DFT results

* Si(OEt)4 adsorbed on Ru(0001), with a quarter layer of O in hcp hollows (2×2), coverage 0.99 per nm², intact: r2SCAN+rVV10 net Bader charge on the adsorbate 0.02 e, work function change on adsorption -1.76 eV
* CH3 on the (321) surface of molybdenum precovered with 5.4 carbon atoms per nm², 1.11 nm² surface supercell: rev-vdW-DF2 (remark: the surface itself rearranges; the layer rearranges into a lower form than its reference) net Bader charge on the adsorbate -0.45 e, work function change on adsorption -0.16 eV, highest harmonic wavenumber of the adsorbate 2973 cm-1